Simulation summary

Calculations on a V$_{\mathrm{U}}$[0] center (site 1 of 2) in tricalcium uranate in R-3 (40-atom supercell) with TM (remark: doubtful) yield a computed widest gap near the Fermi level of 1.094 eV.
Calculations on ordered Mg$_{0.5}$Cd$_{1.5}$SnO$_{3}$ in Pm with HSE06+D3 yield a lattice constant a of 6.604 Å, a lattice constant b of 3.328 Å and a lattice constant c of 8.632 Å.
Calculations on a Te$_{\mathrm{Pb}}$[0] center in Pb$_{2}$CdTe$_{3}$ in Immm (30-atom supercell, referenced to the pure elements) with MS1 (remark: doubtful: it includes the strain energy of another functional's geometry) yield a formation energy of 1.52 eV.
Calculations on Fe$_{2}$Ni$_{3}$ in C2/m with PBEsol yield a density of states within about 0.4 eV of the Fermi level of 0.983 states/eV per atom, a spin polarisation near the Fermi level of -48.61 %, a shear modulus (Hill average) of 94.70 GPa, a Young's modulus (Hill average) of 247.7 GPa, a largest spin moment on one atom of 2.627 μB and a Poisson's ratio (Hill average) of 0.308.
With PBEsol, we obtain for the (001) surface of HfZrCuSi4 in Cmcm (9.1 Å film) a work function of 4.41 eV.
Calculations on the (100) surface of Mg$_{4}$NiO$_{5}$ in C2/m (12.8 Å slab) with r²SCAN yield a work function of 4.21 eV.
Calculations on a V$_{\mathrm{Sb}}$[0] center (site 1 of 2) in ordered Ca$_{4}$Sb$_{2.5}$P$_{0.5}$ in I-4 (28-atom supercell) with PBEsol yield a density of states within about 0.4 eV of the Fermi level of 0.338 states/eV per atom.
With PBEsol, we obtain for ordered Sc$_{2}$Al$_{0.75}$In$_{0.25}$Se in R-3m a density of states within about 0.4 eV of the Fermi level of 0.457 states/eV per atom.